[HSE06] Se2Br3Cl (space group R3): calculated band gap = 2.73 eV
[r2SCAN+U] MnFeF₅ (space group C2): density = 3.89 g/cm³, energy above competing phases = 13 meV/atom
[PBE] PrCuTe₂ (space group P2₁/c) (remark: 4f moments left out): net magnetic moment = 0.00 μB/atom
[r2SCAN+U] MnClF (space group Pmn2₁): volume = 17.0 Å³/atom
[HSE06] NaCaIrH₆ (space group F4̄3m): calculated least direct gap = 4.84 eV
[r2SCAN+rVV10] BaCuP (space group P2₁3): volume = 22.6 Å³/atom
[HSEsol] Rb₂BiCuCl₆ (space group I4/m): volume = 27.1 Å³/atom
[r²SCAN] Y₂Cr₄Al₃C₃ (space group C2/m): net magnetic moment = 0.00 μB/atom
[r²SCAN] Zr₆Fe₆Co₁₆Al (space group Fm3̄m): formation energy = -0.25 eV/atom
[r2SCAN+U] Co₂AsO₆ (space group Pnnm): density = 5.81 g/cm³, energy above competing phases = 85 meV/atom, states at Fermi level = 0.24 per eV per atom
[r²SCAN] dilithium cyanamide (space group P4₂/mnm): shear modulus = 26 GPa, Young's modulus = 65 GPa
[r2SCAN+D4] SiH4 (space group I-42m): density = 0.83 g/cm³, energy above competing phases = 2 meV/atom